Crystal  Space group  System  Functional  Remark  Result
amorphous SiO2 with 4.1 OH/nm²  -  reaction O-H* + RuO4 → O-RuO3(OH)* at a full inhibitor layer of 1,2,4-triazole (bound by triazole + OH* → C2H2N3* + H2O; 3.4 per nm²), less one molecule per cell,, cell footprint 1.45 nm²  r2SCAN+rVV10  one patch of a glass that a learned potential made; the slab has a lower form  partial charge of the reacting H atom at the transition state from Bader analysis 0.65 e; partial charge of the reacting Ru atom at the transition state from Bader analysis 2.44 e
clean Ru(0001) surface  -  tetraisopropoxohafnium adsorbed on a full inhibitor layer of aniline (bound by aniline → C6H6N* + ½ H2; 1.9 per nm²), 1.57 nm² supercell, gas pressure 10 Pa  transition-state theory on optB88-vdW//r2SCAN+rVV10  not checked against measurements; with estimated vibrations  log10(equilibrium coverage) of the molecularly adsorbed species at 250 °C, as a fraction of sites and with reactions neglected 0.0
monoclinic HfO2  P21/c  La on Hf's site next to interstitial H, charge +1, spin 1/2, about C1 symmetry, nucleus: Hf with 7 O at 2.02 to 2.47 Å, 2.05 Å from the atom with the most spin  HSE06  the isotropic part lacks core polarization  ¹⁷⁷Hf principal hyperfine coupling constant (smallest in magnitude) -21.1 MHz; ¹⁷⁷Hf principal hyperfine coupling constant (middle by magnitude) -22.0 MHz; hafnium-177 hyperfine interaction tensor eigenvalue farthest from zero -24.5 MHz
AlCl3 adsorbed on amorphous InGaZnO4 with 6.9 OH per nm²  -  coverage 0.86 per nm², intact  r2SCAN+rVV10  one small patch, and a learned potential made the glass; the surface is metastable, as it has a lower form; a bond of the surface opens  E_def,surf 1.49 eV; adsorbate strain energy (distortion/interaction analysis) 1.06 eV; ΔE_int of the deformed adsorbate and slab -5.51 eV; adsorption energy contribution from nonlocal vdW correlation -0.44 eV; change in zero-point vibrational energy on adsorption 0.04 eV; highest normal-mode wavenumber of the adsorbate in the harmonic approximation 795 1/cm